Calculated properties

The etch step *Ga + *SbH2 + HBr(g) → *Ga-Br + SbH3(g) (HBr turning SbH2 into SbH3; once the site has reacted with 2 HBr) on (110) face of GaSb with no preadsorbed species (in-plane cell area of 1.58 nm²) was studied in r2SCAN+rVV10 (remark: not checked against measurements; a better way to the gas may need less), where its energy required to desorb the volatile reaction product equals 0.76 eV.

Within HSE06-D3(BJ)//r2SCAN+rVV10, the reaction O-Ni(dmamp)* + H2O → O-Ni(OH)* + Hdmamp (co-reactant's ligand exchange; following O-H* + Ni(dmamp)2 → O-Ni(dmamp)* + Hdmamp; the grafted Ni is bonded to one O and one OH of the surface; dmamp = 1-dimethylamino-2-methyl-2-propoxo) on α-cristobalite SiO2(101) with 4.9 single silanols per nm² (1.63 nm² cell) (remark: not checked against measurements; the reference surface isn't in its lowest form; the reference surface relaxed to a lower form) is found to have an energy cost of desorbing the gaseous product from the surface of 1.31 eV.

Within r2SCAN+rVV10, the reaction Si-H* + Sn(iPr)(NMe2)3 → Si-Sn(iPr)(NMe2)2* + HNMe2 (ligand exchange on a hydrogen-ended surface) on H-saturated Si(100)-2×1 (two H per dimer, one on each Si) (simulation cell of area 1.18 nm²) (remark: not checked against measurements; includes a rearrangement after desorption) is found to have a ΔE for desorption of the volatile product of -0.26 eV.

Within RPBE//r2SCAN+rVV10, the ligand transfer F* + SOCl2 → Cl* + SOFCl, which hands Cl to a top Zr atom (originally bonded to 6 F) on β-ZrF4 (-111) surface (cell area 1.80 nm²) (remark: not checked against measurements; includes a rearrangement after desorption) is found to have a desorption energy of the gaseous reaction product of -0.84 eV.

The etch step (*Ge)SiCl3 + Cl(g) → *Ge• + SiCl4(g) (Cl• breaking the last Si-Ge back bond, from the Si side; once the site has reacted with 2 Cl2) on Si0.5Ge0.5(100)-(2×1), with one Cl on each dimer atom (at a site where one Si atom starts bonded to Cl at 2.07, Cl at 2.07, Cl at 2.09, Cl at 2.68, Ge at 2.55 Å, 1.22 nm² cell) was studied in r2SCAN+rVV10 (remark: not checked against measurements; includes the strain of a crowded layer; one random arrangement of the alloy; other bonds change too), where its desorption energy of the gaseous reaction product equals 0.32 eV.

The etch step *Al + *OH + HF(g) → *Al-F + H2O(g) (HF turning OH into H2O) on amorphous Al2O3 surface with an OH density of 7.2 nm⁻² (cell area 1.11 nm²) was studied in ωB97M-V//r2SCAN+rVV10 (remark: not checked against measurements; a better way to the gas may need less; one patch of a glass that a learned potential made; other bonds change too; the surface is metastable, as it has a lower form), where its desorption energy of the gaseous reaction product equals 0.78 eV.

The ligand transfer F* + Htfac → tfac* + HF (tfac = trifluoroacetylacetonate), which hands tfac to a top Li atom (originally bonded to 5 F) on LiF(100) slab (cell area 1.18 nm²) was studied in ωB97M-V//r2SCAN+rVV10 (remark: not checked against measurements; includes a rearrangement after desorption; the ligand ends on another atom), where its desorption energy of the gaseous reaction product equals -0.34 eV.

Within RPBE//r2SCAN+rVV10, the etch step *OH + *OH → *O + H2O(g) (H2O forming from OH and a neighbouring OH; once the site has reacted with 2 HCl) on adsorbate-free hexagonal La2O3(0001) (in-plane cell area of 1.20 nm²) (remark: not checked against measurements; other bonds change too) is found to have an energy required to desorb the volatile reaction product of 0.31 eV.

Within r2SCAN+rVV10, the etch step *SH + *SH → *S + H2S(g) (H2S forming from SH and a neighbouring SH; once the site has reacted with 2 HBr) on clean zb ZnS(110) slab (cell area 1.22 nm²) (remark: not checked against measurements; a better way to the gas may need less) is found to have a desorption energy of the gaseous reaction product of 1.03 eV.

Within HSE06-D3(BJ)//r2SCAN+rVV10, the etch step *OH + *OH → *O + H2O(g) (H2O forming from OH and a neighbouring OH; once the site has reacted with 2 HF) on bare monoclinic WO3(001) (1.08 nm² cell) (remark: not checked against measurements; a better way to the gas may need less) is found to have a desorption energy of the gaseous reaction product of 2.02 eV.

The etch step *RuO3 + *F → RuO3F(g) (the Ru is an adatom, and takes F from the terrace) on Ru(10-10) at a terrace loading of 1.1 F/nm² (cell area 0.92 nm²) was studied in RPBE//r2SCAN+rVV10 (remark: not checked against measurements; its electronic state is in doubt; r2SCAN+rVV10's magnetism here may be an artefact; the open-shell product is less sure), where its desorption energy of the gaseous reaction product equals 5.23 eV.

The reaction NH2* + H2S → SH* + NH3 (surface group's replacement) on amorphous Si3N4 with 4.3 NH2 and 4.3 NH per nm² (1.16 nm² cell) was studied in RPBE//r2SCAN+rVV10 (remark: not checked against measurements; includes a rearrangement after desorption; its edge-sharing tetrahedra may be unusually reactive; one patch of a glass that a learned potential made; the by-product is still bonded), where its ΔE for desorption of the volatile product equals -0.91 eV.

Within r2SCAN+rVV10, the etch step *OH + *OH → *O + H2O(g) (H2O forming from OH and a neighbouring OH; once the site has reacted with 2 HF) on (110)-oriented RuO2 with a clean surface (cell area 1.18 nm²) (remark: not checked against measurements; a better way to the gas may need less; other bonds change too; r2SCAN+rVV10's magnetism here may be an artefact) is found to have a desorption energy of the gaseous reaction product of 2.29 eV.

The etch step *PH2 + *PH → *P + PH3(g) (PH3 forming from PH2 and a neighbouring PH; once the site has reacted with 3 HCl) on bare GaP(110) (1.25 nm² cell) was studied in rev-vdW-DF2//r2SCAN+rVV10 (remark: not checked against measurements; a better way to the gas may need less; the product's form varies between like surfaces), where its energy required to desorb the volatile reaction product equals 0.87 eV.

Within r2SCAN+rVV10, the etch step *Ga + *OH + HBr(g) → *Ga-Br + H2O(g) (HBr turning OH into H2O; once the site has reacted with 1 HBr) on β-Ga2O3(010) surface without terminating groups (in-plane cell area of 1.37 nm²) (remark: not checked against measurements; includes a rearrangement after desorption; the surface is metastable, as it has a lower form) is found to have an energy required to desorb the volatile reaction product of 1.37 eV.

Within HSE06-D3(BJ)//r2SCAN+rVV10 with a ωB97M-V cluster correction, the etch step (*Ge)2(*GeH)GeH + Br(g) → (*Ge)2(*GeH)Ge• + HBr(g) (Br• taking H) on germanium (100) surface in the 2×1 reconstruction with one hydrogen atom at each end of every dimer (in-plane cell area of 1.28 nm²) (remark: not checked against measurements; the path is probably at a poor site) is found to have an energy required to desorb the volatile reaction product of 0.22 eV.

Within rev-vdW-DF2//r2SCAN+rVV10, the etch step *OH + *OH → *O + H2O(g) (H2O forming from OH and a neighbouring OH; once the site has reacted with 2 HBr) on clean (111) face of Y2O3 in the bixbyite structure (in-plane cell area of 1.94 nm²) (remark: not checked against measurements; a better way to the gas may need less) is found to have an energy required to desorb the volatile reaction product of 1.29 eV.

The ligand transfer F* + SiBr(CH3)3 → Br* + SiF(CH3)3, which hands Br to a top La atom (originally bonded to 9 F) on LaF3(0001) slab (cell area 1.33 nm²) was studied in RPBE//r2SCAN+rVV10 (remark: not checked against measurements; includes a rearrangement after desorption), where its desorption energy of the gaseous reaction product equals -1.32 eV.